DFT results

trigonal ordered Hf0.5Ti0.5As0.5Sb0.5 (P3m1, trigonal) (P3m1 order with 25% unlike pairs) was studied in r²SCAN-L (remark: doubtful: it includes the strain energy of another functional's geometry), where its energy relative to the ordered P63mc structure equals -54.95 meV atom⁻¹. orthorhombic ordered TiSi0.5Ge0.5 (Pmmm, orthorhombic) was studied in r²SCAN, where its ΔH_f equals -0.49 eV atom⁻¹. Within HSE, Na2MgSiS4 (I-42m) is found to have a CBM effective mass of 0.28 m_e. orthorhombic Fe5Pt6Pd (Cmmm, orthorhombic) was studied in TM, where its electronic density of states near the Fermi level (within about 0.4 eV) equals 0.764 states/eV per atom, its spin polarisation in the vicinity of the Fermi level equals -44.71 % and its largest local spin magnetic moment μ_spin equals 3.183 Bohr magnetons. Within SevenNet-l3i5 (machine-learned potential), rhombohedral IrCo4NiGa2 (R-3m, rhombohedral) is found to have a Hill shear modulus of 36.21 GPa, a Hill-averaged Young's modulus of 102.7 GPa, a second-order elastic constant C11 of 338.2 GPa, a second-order elastic constant C12 of 182.7 GPa, a second-order elastic constant C13 of 126.1 GPa and a second-order elastic constant C33 of 345.4 GPa. Within GGA-PBEsol, tetragonal LaFe4Al8 (I4/mmm, tetragonal) (-2.25% biaxial strain in the (001) plane) is found to have a strain along the (001) plane normal of 0.944 %. Within GGA-PBEsol, Hf6InGaN (F-43m) is found to have a volume per atom of 18.4 Å^3/atom. Within HSE, Ni4Au2Ag3 (C2/m) (on the lattice of Pd4Au2Ag3) (remark: doubtful: the cell isn't fully relaxed) is found to have a computed band-gap energy of 0.00 eV. Within LDA, monoclinic yttria (C2/m, monoclinic) (at 20 GPa) is found to have a directional harmonic mean hole mass ⟨1/m_h*⟩⁻¹ of 1.916 m_e. Within HSE06+D3, monoclinic C3HBrTe3 (P21/c, monoclinic) (at 4 GPa) is found to have a volume per atom of 19.8 Å^3/atom. W2SSe3 (P3m1) was studied in r²SCAN+rVV10, where its ΔH_f equals -0.69 eV atom⁻¹. Within rev-vdW-DF2, rhombohedral Ga4N2PSb (R3m, rhombohedral) is found to have a volume per atom of 17.4 Å^3/atom. Within r²SCAN, orthorhombic Lu2Ir5B4 (Fmmm, orthorhombic) is found to have a volume per atom of 13.5 Å^3/atom. orthorhombic ordered In0.25Al0.75As (Amm2, orthorhombic) was studied in GGA-PBEsol, where its energy relative to the ordered Pmm2 structure equals 6.916 meV atom⁻¹. Within PET-OMAD-S (machine-learned potential), orthorhombic ordered LuSe0.25S0.75 (Cmmm, orthorhombic) (remark: without LO-TO splitting) is found to have a highest-frequency Γ mode without LO–TO splitting of 321 cm^-1. orthorhombic CO2 (carbon dioxide) (Pbcn, orthorhombic) (at 4 GPa) was studied in HISS (remark: doubtful), where its directional harmonic mean hole mass ⟨1/m_h*⟩⁻¹ equals 2.138 m_e. Within HSE06+D3, trigonal AuGaP2Se6 (P-31c, trigonal) is found to have a computed lowest direct band-gap energy E_dir of 1.110 eV. rhombohedral ZrMnZn3Hg (R3m, rhombohedral) (+0.8% uniaxial strain along [0001]) was studied in HSE12s, where its computed band-gap energy equals 0.00 eV. URhIn (P-62m) (+1% biaxial strain in the (0001) plane) was studied in HSE, where its computed band-gap energy equals 0.00 eV. Within SevenNet-0 (machine-learned potential), tetragonal Mg2Hf2Sc (I4/mmm, tetragonal) is found to have a second-order elastic constant C44 of 19.78 GPa, a Voigt-Reuss-Hill Poisson ratio ν_VRH of 0.410, a longitudinal sound speed in the polycrystalline material of 3.629 km/s, an aggregate shear-wave velocity V_S of 1.415 km/s and a Debye temperature Θ_D from the average sound velocity of 168.7 K. Within r²SCAN, orthorhombic ordered Mg0.2Zn0.8O (Immm, orthorhombic) (+2% biaxial strain in the (001) plane) is found to have a maximum distance from Zn to its first-shell neighbors of 2.173 Å and a strain along the (001) plane normal of -1.471 %. Within GGA-PBEsol, cubic SnO2 (stannic oxide) (Fd-3m, cubic) is found to have a computed lowest direct band-gap energy E_dir of 1.944 eV. When SnO2 (tetragonal, P42/mnm) is measured, the band gap is 3.6 eV. Within HSE, rhombohedral TlGaF6 (R-3, rhombohedral) (on the lattice of InGaF6) (remark: doubtful) is found to have a directional harmonic mean hole mass ⟨1/m_h*⟩⁻¹ of 2.160 m_e. Within optB88-vdW, As (Pm-3m) (remark: doubtful) is found to have an electronic density of states near the Fermi level (within about 0.4 eV) of 0.360 states/eV per atom.